Simulation summary

Formula  Space group  Functional  Remark  Formation enthalpy [eV per atom]
orthorhombic WPd2  #71  RPA@PBEsol  doubtful: it includes the strain energy of another functional's geometry  -0.1
tetragonal TiRuCu2  #123  DFT (r2SCAN)  -  -0.3
HfZr3N  Pm-3m  TM  -  -0.8
InGaAlBAs2N2  P1  DFT (PBEsol)  -  -0.2